Simulation summary

Compound	Case	Theory	Remark	Result
polar orthorhombic (Pca21) ZrO₂ with Mg on 3.12% of the cation sites and compensating vacancies on 1.56% of the O sites	uniform cation-plane-crossing switching path through Pbcm (oxygen crosses), (001) film, ε_biax = -1%, one quasirandom Zr₃₁MgO₆₃ cell	HSE06 on r2SCAN+rVV10 geometries	not checked against measurements	polarization reversal barrier 151.1 meV per formula unit
rearranged form of bare β-Ga2O3(010), after adsorbing 10.2 H per nm²	reaction H(g) → H(surface), 1.37 nm² cell	rev-vdW-DF2//r2SCAN+rVV10	not checked against measurements; a rebuilt layer, which a real surface needn't reach	mean energy of reaction for building up this coverage from zero -2.92 eV
SiOCH, modeled as methylated amorphous SiO₂ with 2.8 Si-CH₃ and 1.4 OH per nm²	reaction triazole → C2H2N3* + H* (by N-H scission, opening one of the surface's Si-O bonds; triazole = 1,2,4-triazole), simulation cell cross-section 1.45 nm²	r2SCAN+rVV10	this method missed its lab check on barriers; one patch of a glass that a learned potential made; the slab may have a lower form	activation energy from the adsorbed state 2.17 eV; saddle-point energy relative to the isolated reactants 1.18 eV
HfO₂/GaN(0001) interface	Hf atom (bonded to 5 O at 2.01 to 2.28 Å and 1 N at 2.25 Å; 1.1 Å into the amorphous HfO2 from the interface at the N face (000-1) of GaN) in a stack	HSE06	one small model of the interface	IAO-derived net atomic charge q(Hf) in the ground state 1.49 e